Computed values

formula & symmetry & method & electrons per atom (filled shells, Bi 6s) & band centre from the valence band top (filled shells, Bi 6s) [eV] & electrons per atom (filled shells, Bi 6p) & electrons per atom (filled shells, Cu 3d) & band centre from the valence band top (filled shells, Cu 3d) [eV] & electrons per atom (filled shells, S 3p) \\
\hline
SrBiCuS3 & Pnma & r2SCAN & 1.9 & -10.69 & 2.1 & 9.8 & -1.73 & 5.0 \\